Compound & Symmetry & Case & Theory & Remark & Result \\
\hline
TaSi2 & P6222 & Zn migration by the vacancy mechanism, on Si's site, paired with a vacancy of Si & optB86b-vdW on r2SCAN geometries & not checked against measurements; activation energies built on it missed their lab check & activation energy for migration within the (001) plane 0.73 eV; upper bound on the migration barrier for three-dimensional diffusion 0.81 eV; maximum saddle-point energy of the dopant-moving jumps, with the lowest dopant–vacancy pair as zero 0.73 eV \\
Ti5Si3 & P63/mcm & Ti migration by the vacancy mechanism, self-diffusion & RPBE on r2SCAN geometries & not checked against measurements; activation energies built on it missed their lab check & E$_m$ along [001] 2.70 eV; upper bound on the migration barrier for three-dimensional diffusion 2.85 eV \\
hexagonal tantalum nitride & P$\bar{6}$m2 & silicon diffusion via vacancies, substitutional on the N site, paired with V_N & optB86b-vdW on r2SCAN geometries & not checked against measurements; activation energies built on it missed their lab check & activation energy for migration within the (001) plane 4.21 eV; upper bound on the migration barrier for three-dimensional diffusion 7.16 eV; maximum saddle-point energy of the dopant-moving jumps, with the lowest dopant–vacancy pair as zero 2.91 eV \\
vacancy left by removing one Ru atom from the Ru/Si-terminated (110) surface of CsCl-type RuSi & - & unreconstructed surface & RPBE & the same calculation in r2SCAN missed its lab check on pure metals' adatoms & E$_m$ (∥ [001]) 1.82 eV; total activation energy of diffusion (E$_{form}$ + E$_{mig}$) in the [001] direction, stoichiometric crystal at 300 °C 2.09 eV; E$_m$ (⊥ [001]) 2.96 eV; total activation energy of diffusion (E$_{form}$ + E$_{mig}$), direction perpendicular to [001], stoichiometric crystal at 300 °C 3.23 eV \\
rock-salt magnesium oxide & - & boron hopping between interstitial positions, path: the lowest for long-range travel, charge -1 & DFT (PBEsol) & not checked against measurements & migration barrier 2.84 eV; ΔV$_m$ (> 0 if the migration barrier rises under compression) 2.5 Å³ \\
tetragonal molybdenum disilicide & I4/mmm & tantalum hopping between interstitial positions & PBEsol on r2SCAN geometries & not checked against measurements & activation energy for migration within the (001) plane 1.51 eV; upper bound on the migration barrier for three-dimensional diffusion 3.42 eV; energy cost of the true interstitial over the most stable form, where it replaces a host atom on its site 0.28 eV; migration barrier for purely interstitial diffusion, without occupying a host lattice site 1.35 eV \\
tetragonal tungsten disilicide & I4/mmm & tantalum hopping between interstitial positions & optB86b-vdW on r2SCAN geometries & not checked against measurements & activation energy for migration within the (001) plane 1.86 eV; upper bound on the migration barrier for three-dimensional diffusion 3.60 eV; energy cost of the true interstitial over the most stable form, where it replaces a host atom on its site 0.51 eV; migration barrier for purely interstitial diffusion, without occupying a host lattice site 1.44 eV \\
hexagonal lanthanum oxide & P$\bar{3}$m1 & indium hopping between interstitial positions, path: the lowest for long-range travel within one plane, charge +1 & DFT (PBEsol) & not checked against measurements & migration barrier 0.98 eV \\
tetragonal pentamolybdenum trisilicide & I4/mcm & vacant silicon site & RPBE & the same calculation in r2SCAN missed its lab check on diffusion in compounds; a lower path may exist & migration barrier in the basal plane 5.34 eV; activation energy for diffusion in the basal plane (formation + migration), stoichiometric crystal at 300 °C 6.67 eV \\
diffusion of the interstitial N along the Σ5 (210)[001] symmetric tilt grain boundary in L12 Al3Sc & - & - & RPBE & not checked against measurements & activation energy for migration along [001] 0.77 eV; activation energy for migration along [1$\bar{2}$0] 0.93 eV; excess migration barrier over bulk for the easiest direction -0.13 eV; migration barrier in the easiest direction minus the bulk's, plus the segregation energy -0.83 eV \\
cubic zirconium nitride & Fm$\bar{3}$m & silver diffusion via vacancies, substitutional on the N site, paired with V_N & optB86b-vdW on r2SCAN geometries & not checked against measurements; activation energies built on it missed their lab check & migration energy for three-dimensional diffusion 3.29 eV; maximum saddle-point energy of the dopant-moving jumps, with the lowest dopant–vacancy pair as zero 2.57 eV \\
IrO2 & P42/mnm & Ru migration by the vacancy mechanism, on Ir's site, paired with a vacancy of Ir & optB86b-vdW on r2SCAN geometries & not checked against measurements; a lower path may be missing; activation energies built on it missed their lab check & migration energy for three-dimensional diffusion 4.36 eV; maximum saddle-point energy of the dopant-moving jumps, with the lowest dopant–vacancy pair as zero 4.09 eV \\
w-aluminum nitride & - & chromium hopping between interstitial positions, path: the lowest for long-range travel within one plane, charge +3 & DFT (PBEsol) & not checked against measurements & migration barrier 2.23 eV \\
diffusion of the O self-interstitial in bulk monoclinic ZrO2 & - & charge state -2 & r2SCAN meta-GGA & not checked against measurements; no finite-size charge correction & migration energy 0.20 eV \\
Pd2Al3 & P-3m1 & Pd vacancy & r2SCAN meta-GGA & this method missed its lab check on diffusion in compounds; a lower path may exist & c-axis migration barrier 2.44 eV; Q∥c (formation plus migration), stoichiometric crystal at 300 °C 3.51 eV \\
trigonal diniobium nitride & P$\bar{3}$1m & ruthenium hopping between interstitial positions & optB86b-vdW on r2SCAN geometries & not checked against measurements; a lower, disordered structure isn't counted & activation energy for migration within the (001) plane 0.42 eV; migration energy for three-dimensional diffusion 1.38 eV; dissolution energy of Ru at the rate-limiting saddle point (reference: bulk ruthenium) 6.26 eV \\
beta-gallium oxide & - & diffusion of gallium-site silicon via gallium vacancies, path: the lowest for long-range travel within one plane, charge -2 & DFT (PBEsol) & depends on the cell's size; not checked against measurements & migration barrier 3.14 eV \\
tetragonal copper dialuminide & I4/mcm & gallium diffusion via vacancies, substitutional on the Al site, paired with V_Al & RPBE on r2SCAN geometries & not checked against measurements; an upper bound; activation energies built on it missed their lab check & activation energy for migration within the (110) plane 0.60 eV; upper bound on the migration barrier for three-dimensional diffusion 0.94 eV; maximum saddle-point energy of the dopant-moving jumps, with the lowest dopant–vacancy pair as zero 0.41 eV \\
cubic cobalt disilicide & Fm$\bar{3}$m & germanium hopping between interstitial positions & PBEsol on r2SCAN geometries & not checked against measurements; a lower, disordered structure isn't counted & migration energy for three-dimensional diffusion 2.84 eV; dissolution energy of Ge at the rate-limiting saddle point (reference: bulk germanium) 4.64 eV \\
cubic ruthenium aluminide & Pm$\bar{3}$m & copper diffusion via vacancies, substitutional on the Ru site, paired with V_Ru & optB86b-vdW on r2SCAN geometries & not checked against measurements; an upper bound; activation energies built on it missed their lab check & migration energy for three-dimensional diffusion 2.32 eV; maximum saddle-point energy of the dopant-moving jumps, with the lowest dopant–vacancy pair as zero 1.78 eV \\
NbN & P-6m2 & Co migration by the vacancy mechanism, on N's site, paired with a vacancy of N & r2SCAN meta-GGA & not checked against measurements; a lower path may be missing; activation energies built on it missed their lab check & activation energy for migration within the (001) plane 3.50 eV; maximum saddle-point energy of the dopant-moving jumps, with the lowest dopant–vacancy pair as zero 0.26 eV \\
hexagonal ruthenium & P6$_3$/mmc & titanium diffusion via vacancies, substitutional on the Ru site, paired with V_Ru & optB86b-vdW on r2SCAN geometries & not checked against measurements & migration energy for three-dimensional diffusion 2.20 eV; maximum saddle-point energy of the dopant-moving jumps, with the lowest dopant–vacancy pair as zero 0.70 eV; solute–vacancy binding energy (positive = attractive) 0.10 eV \\
diffusion of the pair of substitutional Ge and a vacancy on Si sites in bulk diamond-cubic Si & - & charge state 0 & DD-PBE0 & not checked against measurements & migration energy 0.57 eV \\
the Al vacancy on Al-terminated CsCl-type OsAl(111) & - & ideal cut, lowest-energy termination & RPBE & the same calculation in r2SCAN missed its lab check on pure metals' adatoms; its lowest form is Os vacancy plus Os on Al's site; this ideal face wouldn't be stable in equilibrium; uses lower magnetic states in which it wasn't relaxed & migration barrier 1.79 eV; migration barrier counted from the lowest metastable state on its path 0.99 eV \\